DFT results

[r²SCAN+rVV10] lone Co atom on a free-standing graphene sheet with a 555777-type double vacancy (remark: not checked against measurements): energy barrier for passing through the monolayer from the landing site = 1.94 eV
[RPBE on r²SCAN+rVV10 geometries] one Ir atom on a perfect, vacancy-free 1T-HfS2 ML sheet (freestanding) (remark: not checked against measurements; may not be converged): energy barrier for passing through the monolayer from the landing site = 1.96 eV
[rev-vdW-DF2 on r²SCAN+rVV10 geometries] one potassium atom on free-standing graphene with a double vacancy whose 4 edge atoms are replaced by nitrogen (remark: not checked against measurements): energy barrier for passing through the monolayer from the landing site = 4.03 eV
[rev-vdW-DF2 on r²SCAN+rVV10 geometries] single Sc atom on freestanding monolayer 1H-WSe2 with a V_W defect (remark: not checked against measurements; a trap on the path costs more to leave; from below, a trap on the path costs more to leave; leaving the opening costs more): through-layer migration barrier for an atom landing on the upper face, relative to its landing site = 0.03 eV, bottom-to-top penetration barrier (Eb) from the as-landed adsorbed state = 0.03 eV
[r²SCAN+rVV10 on rev-vdW-DF2 geometries] single Rh atom on freestanding monolayer 1H-TaS2 with a V_Ta defect (remark: not checked against measurements; a trap on the path costs more to leave; leaving the opening costs more; noisy, as this method makes the sheet falsely magnetic): energy barrier for passing through the monolayer from the landing site = 0.08 eV
[r²SCAN+rVV10] one Ni atom on free-standing monolayer 1H-WS2 with O in place of one S of the upper face (remark: not checked against measurements): through-layer migration barrier for an atom landing on the upper face, relative to its landing site = 3.99 eV, bottom-to-top penetration barrier (Eb) from the as-landed adsorbed state = 4.52 eV
[HSE06+rVV10 on r²SCAN+rVV10 geometries] one Ca atom on a perfect, vacancy-free 1H-MoTe2 ML sheet (freestanding) (remark: not checked against measurements; assumes that the spin changes freely): energy barrier for passing through the monolayer from the landing site = 1.65 eV
[RPBE on r²SCAN+rVV10 geometries] one Zn atom on a free-standing 1H-MoS2 monolayer with an S tetravacancy, two adjacent sites vacant in both the top and bottom faces (remark: not checked against measurements): energy barrier for passing through the monolayer from the landing site = 2.04 eV
[r²SCAN+rVV10] one F atom on free-standing monolayer h-BN with a four-atom hole (one N and its three neighbours) whose 6 rim atoms are replaced by O (remark: r2SCAN+rVV10 missed the one such barrier measured): energy barrier for passing through the sheet from the landing site = 1.70 eV, energy of the penetration transition state with respect to the isolated atom = -0.13 eV, energy relative to ½ F2 (at the transition state for passing through) = 0.72 eV, energy relative to an adatom on the pristine sheet (at the transition state for passing through) = 1.50 eV
[HSE06+rVV10 on r²SCAN+rVV10 geometries] one Ag atom on free-standing single-layer 1H-MoS2 with a lone substitutional Re on one Mo position (remark: not checked against measurements): energy barrier for passing through the monolayer from the landing site = 4.96 eV
[rev-vdW-DF2 on r²SCAN+rVV10 geometries] one W atom on free-standing monolayer h-BN with a 21.8° tilt boundary of pentagons and heptagons, with N-N bonds (remark: not checked against measurements; a trap on the path costs more to leave; from below, a trap on the path costs more to leave; the highest hop lies on one face, not in the crossing; assumes that the spin changes freely): through-layer migration barrier for an atom landing on the upper face, relative to its landing site = 0.39 eV, bottom-to-top penetration barrier (Eb) from the as-landed adsorbed state = 0.38 eV
[rev-vdW-DF2 on r²SCAN+rVV10 geometries] one Ru atom on a perfect, vacancy-free 1H-MoS2 ML sheet (freestanding) (remark: not checked against measurements; assumes that the spin changes freely): energy barrier for passing through the monolayer from the landing site = 3.08 eV